Simulation summary

Task: estimate the r2SCAN result for Ti3AlN in Pm-3m.
Answer: magnetic moment 0.00 μ_B/atom

Task: estimate the r²SCAN+rVV10 result for cesium calcium chloride (CsCaCl3) in I4/mcm, tetragonal.
Answer: magnetic moment 0.00 μ_B/atom

Task: estimate the r²SCAN+rVV10 result for BrLaN2Th in P3m1, trigonal.
Answer: magnetic moment 0.00 μ_B/atom

Q: What does HSE06 give for HfO3Sn in R-3, rhombohedral?
A: The magnetic moment is 0.00 μ_B/atom.

Task: estimate the r²SCAN+D3 result for As2NbS2 in P3m1, trigonal.
Answer: magnetic moment 0.08 μ_B/atom

Q: What does r2SCAN give for MgZnTi2O6 in R3?
A: The magnetic moment is 0.00 μ_B/atom.

Task: estimate the r²SCAN+rVV10 result for NaMgN in P-6m2.
Answer: magnetic moment 0.00 μ_B/atom

Task: estimate the r2SCAN result for BiK5O4W in R-3m, rhombohedral.
Answer: magnetic moment 0.00 μ_B/atom

Q: What does r2SCAN give for H4Re2Zr in I41/a, tetragonal?
A: The magnetic moment is 0.00 μ_B/atom.

Q: What does HSE06+D3 give for α-iodic acid (HIO3)?
A: The magnetic moment is 0.00 μ_B/atom.

Q: What does r2SCAN give for AlBaH5 in P21, monoclinic?
A: The magnetic moment is 0.00 μ_B/atom.

Q: What does r2SCAN give for Li2RuSi in P42/mmc, tetragonal?
A: The magnetic moment is 0.00 μ_B/atom.

Q: What does r²SCAN+rVV10 give for CsCuCl2 in I-4m2?
A: The magnetic moment is 0.00 μ_B/atom.

Q: What does r2SCAN give for CsSnI3 in P4/mbm?
A: The magnetic moment is 0.00 μ_B/atom.

Q: What does r²SCAN+rVV10 give for AlCuGeTe4 in I-4, tetragonal?
A: The magnetic moment is 0.00 μ_B/atom.

Task: estimate the r2SCAN result for eta-carbide CCr3Nb3.
Answer: magnetic moment 0.00 μ_B/atom

Q: What does r²SCAN+rVV10 give for Br3GeLi in Pnma, orthorhombic?
A: The magnetic moment is 0.00 μ_B/atom.

Q: What does r²SCAN+rVV10 give for C2H12B10 in C2/m, monoclinic?
A: The magnetic moment is 0.00 μ_B/atom.

Task: estimate the PBEsol result for Li2MgZn in F-43m.
Answer: magnetic moment 0.00 μ_B/atom

Q: What does r²SCAN+rVV10 give for AuBa2Mn2P3 in P3m1, trigonal?
A: The magnetic moment is 0.00 μ_B/atom.

Q: What does r²SCAN+D4 give for MoS2Se4W2 in P3m1, trigonal?
A: The magnetic moment is 0.00 μ_B/atom.

Task: estimate the r2SCAN result for CaCdPd in P-62m, hexagonal.
Answer: magnetic moment 0.00 μ_B/atom

Task: estimate the r²SCAN+rVV10 result for ZnAlSbSe in Pmn21.
Answer: magnetic moment 0.00 μ_B/atom

Q: What does PBE give for Ba2MgSi in P4/nmm, tetragonal?
A: The magnetic moment is 0.00 μ_B/atom.

Task: estimate the r²SCAN+D4 result for LaSbTe in Pnma, orthorhombic.
Answer: magnetic moment 0.00 μ_B/atom

Task: estimate the r2SCAN result for Mg2N3V in Pna21, orthorhombic.
Answer: magnetic moment 0.00 μ_B/atom

Task: estimate the r²SCAN+rVV10 result for BBeIr in P4/nmm, tetragonal.
Answer: magnetic moment 0.00 μ_B/atom

Task: estimate the r²SCAN+U+rVV10 result for Br6CrCs2V in I4/mmm, tetragonal.
Answer: magnetic moment 0.00 μ_B/atom

Task: estimate the r²SCAN+rVV10 result for Ge2MgSe2 in P-3m1, trigonal.
Answer: magnetic moment 0.00 μ_B/atom

Task: estimate the r2SCAN result for As2N4Zn in Fd-3m, cubic.
Answer: magnetic moment 0.00 μ_B/atom

Q: What does PBE give for LiNa2Tl2 in I4/mmm, tetragonal?
A: The magnetic moment is 0.00 μ_B/atom.

Q: What does r²SCAN+rVV10 give for sodium hexachloropalladate(IV) (Na2PdCl6) in P-31m, trigonal?
A: The magnetic moment is 0.00 μ_B/atom.